formula, system, method, remark, result
gas-phase reaction Ir(guan)3 → Ir(guan)2 + guan, "guan: N,N'-diisopropyl-2-dimethylamidoguanidinato", PBE0-D3(BJ), not checked against measurements, bond dissociation enthalpy at 298 K 273.7 kJ mol⁻¹; reaction entropy at 298 K and 1 bar 281 J/(mol K)
gas-phase reaction Al(N(CH3)2)(C2H5)2 → AlH(C2H5)2 + CH3NCH2, -, ωB97M-V//PBE0-D3(BJ), not checked against measurements, molar reaction enthalpy at 298 K 186.0 kJ mol⁻¹